Calculated properties

With DFT-r2SCAN, we obtain for flat, uncontaminated (10$\bar{1}$0) face of C40 VSi$_{2}$ with Si as the outermost layer (cut with its top layer 0.64 Å above the next (Si) layer, termination variant 1, primitive surface cell) (remark: not checked against measurements) an interband reflection fraction for electrons of 0.17.

Calculations on one P atom captured by the Ni monovacancy in nickel monosilicide (NiSi) [Pnma] with r2SCAN+rVV10 on rescaled r2SCAN geometries (remark: not checked against measurements) yield a log10 of the vacancy-to-host-atom ratio at which half of the phosphorus is trapped at 100 °C of -28.0, a log10 of the vacancy-to-host-atom ratio at which half of the phosphorus is trapped at 400 °C of -15.8 and a log10 of the vacancy-to-host-atom ratio at which half of the phosphorus is trapped at 800 °C of -10.2.

With ωB97M-V/SMD//B3LYP-D4 with 12 explicit outer waters, we obtain for the reaction [MoO$_{2}$(C$_{6}$H$_{7}$O$_{7}$)(OH)](aq) ⇌ [MoO$_{2}$(C$_{6}$H$_{6}$O$_{7}$)(OH)]⁻(aq) + H⁺(aq) (ligand, in any protonation state: citrate) (remark: this method missed its lab check; the method's mean absolute error on like measurements is 1.6 log units) a negative base-10 logarithm of the acid dissociation constant at 25 °C of 0.7 and a standard reaction free energy ΔG° at 25 °C of 3.9 kJ/mol.

Calculations on an O atom (in HO4Ru; bonded to H and Ru) of reacted RuO4 (turned into HO4Ru (with H from the slab, on Ru)) on Ru(0001) slab with H adatoms in threefold fcc sites at full monolayer coverage (adsorbed at a surface density of 0.99 × 10¹⁴ per cm²) with r2SCAN ΔSCF on r2SCAN+rVV10 geometries (remark: its lab check passed, but had no case like this; other products may be lower) yield an O 1s binding energy (referenced to the Fermi level, calibrated to one measured line) of 530.60 eV.

Calculations on a-In-Ga-Zn-O (In:Ga:Zn = 2:1:1) containing an H_i defect (simulation cell of 171 atoms, sample ID 6) with HISS + transition-state theory with r2SCAN prefactors (remark: a learned potential made the glass; the activation energy is too high, to judge by measurements) yield an activation energy for defect diffusion (charge +1, 100–400 °C) of 1.32 eV and a log10 of the diffusion pre-exponential factor D$_{0}$ in cm²/s, charge state +1, 100 to 400 °C of -0.7.

With DD-PBE0, we obtain for interstitial H in amorphous In-Ga-Zn oxide (In:Ga:Zn = 2:1:3) (162-atom sample no. 2, Fermi level at the conduction band minimum, against ½H2) (remark: a learned potential made the glass; the activation energy is too high, to judge by measurements) an E$_{f}$ + E$_{m}$ (lowest formation energy, long-range migration barrier), q = +1 of 0.28 eV.

With rev-vdW-DF2, we obtain for the reaction CH2NC* → CH2* + CN* on Al/Ir-terminated IrAl(110) (remark: this method missed its lab check) a forward activation barrier from the adsorbed reactant of 0.46 eV.

With RPBE ΔSCF on r2SCAN+rVV10 geometries, we obtain for a surface Ti atom (bonded to 5 N, and to N of the adsorbate; 0.1 Å below the adsorbate-free surface's top heavy atom) beside intact adsorbed imidazole on bare TiN(100) (coverage 0.86 per nm²) (remark: its lab check passed, but had no case like this; its calibration, in a metal, may not carry over; the hole is probably overscreened in this small cell) a Ti 2p3/2 binding energy (referenced to the Fermi level, calibrated to one measured line) of 454.88 eV.

Calculations on a pair of neutral Cu and Ba atoms in vacuum (energies in the center-of-mass system, collision at zero impact parameter, lowest state found) with scalar-relativistic LDA (remark: not checked against measurements) yield a r$_{min}$ at 1000 eV of 0.641 Å and a r$_{min}$ at 3000 eV of 0.4586 Å.

Calculations on the CsCl-type RuAl(110) / O (3.2 atoms/nm²) / CsCl-type RuAl(110) stack (bottom-up layer sequence, 0° between close-packed rows) with r2SCAN + Landauer transport (remark: this method missed its lab check on sharp joins of pure metals; an idealized interface; it has moments that may be an artifact) yield an ASR (area-specific resistance) of 0.578 fΩ m², a mean electron reflection probability of 44.0 % and an area-normalized Landauer conductance of 0.7610 ×10¹⁵ S/m².

With r2SCAN+rVV10, we obtain for Nb grown pseudomorphically on Pd(110) (2-monolayer film) (remark: the program warned about an electronic state; the slab's magnetism may be an artefact) an electronic work function (EWF) of 3.91 eV, a min. distance, first deposited layer to substrate palladium atoms of 2.72 Å, a net atomic charge from Bader analysis, per first-layer atom of 0.66 e, an abs(m$_{s}$) per atom in the topmost layer, Hirshfeld partitioning of 0.30 Bohr magnetons and an E$_{d}$ − E$_{F}$ of the surface layer of 0.81 eV.

With DFT-r2SCAN, we obtain for rock salt AlN with Zn on 33.3% of the cation sites and V on 16.7% of the cation sites (stress-free, one quasi-random Al24Zn16V8N48 cell) (remark: the same calculation in r2SCAN+rVV10 missed its lab check) an energy relative to the wurtzite-type (B4) structure of 368.8 meV per formula unit.

With HSE06 on r2SCAN geometries, we obtain for an O atom (bonded to 1 In and 2 Ga; 3.37 Å from the defect) at an O vacancy (charge +2; the missing O was bonded to 1 In and 2 Ga; nearest metals Ga at 2.0 Å, In at 2.4 Å, Ga at 2.5 Å, Ga at 3.4 Å and Ga at 3.7 Å) in amorphous indium gallium oxide with an atomic In:Ga ratio of 1:5 (remark: such values missed their lab check; a learned potential made the glass; the structure isn't a minimum in HSE06; includes a lasting rearrangement of the glass) a ¹⁷O NMR quadrupolar coupling parameter C_Q of 5.77 MHz.

Calculations on an O atom (neighbours Zn at 1.95 Å (which has 3 O), Zn at 1.98 Å (4 O), Zn at 2.10 Å (3 O), In at 2.22 Å (6 O), Zn at 2.41 Å (4 O); 2.23 Å from the defect) at an O vacancy holding one H (charge -1; as H on metal; the missing O was bonded to 4 Zn; nearest metals Zn at 1.3 Å, Zn at 1.7 Å, Zn at 1.7 Å, Zn at 2.8 Å and In at 3.3 Å) in amorphous indium zinc oxide with an atomic In:Zn ratio of 1:3 with LAK on r2SCAN geometries (remark: such values missed their lab check; a learned potential made the glass; it may ionize in a larger cell; metals trap two of the electrons, and in HSE06 such forms are almost never as stable as charge +1; includes a lasting rearrangement of the glass; the sign means little, as η is near 1) yield a ¹⁷O NMR quadrupolar coupling parameter C_Q of -1.90 MHz and an EFG tensor asymmetry of 0.74.

With LAK + Boltzmann transport with a constant mean free path, we obtain for Mg$_{2}$Cu [Fddd] (r2SCAN-optimized geometry with lattice parameters a < b < c) (remark: the same calculation in r2SCAN missed its lab check) a low-field Hall coefficient R$_{0}$ for H ∥ a at T = 295 K of 1.23 ×10⁻¹⁰ m³/C, an ordinary Hall effect (OHE) coefficient in a weak b-axis magnetic field at 295 K (negative for electrons) of 1.53 ×10⁻¹⁰ m³/C, a low-field ordinary R$_{H}$ (295 K, H ∥ c) of -3.88 ×10⁻¹⁰ m³/C and a low-field ordinary Hall constant at 295 K, averaged over field directions (positive if hole-like) of -0.371 ×10⁻¹⁰ m³/C.

With transition-state theory with Eckart tunneling on PW6B95-D3(BJ)//ωB97X-D3(BJ), we obtain for the gas-phase abstraction Ru(EtCp)2 + H → Ru(cyclo[C(CHCH3)CHCHCHCH])(EtCp) + H2 (remark: not checked against measurements) a log₁₀[k$_{∞}$(100 °C)/(cm³ molec⁻¹ s⁻¹)] of -12.5, a log₁₀[k$_{∞}$(200 °C)/(cm³ molec⁻¹ s⁻¹)] of -12.1, a log₁₀[k$_{∞}$(300 °C)/(cm³ molec⁻¹ s⁻¹)] of -11.8 and a log₁₀[k$_{∞}$(400 °C)/(cm³ molec⁻¹ s⁻¹)] of -11.6.